{"compound": "Ga2Al5As2Sb5", "space_group": "#160", "method": "r2SCAN", "harmonic mean of the directional hole effective masses [m0]": 0.165}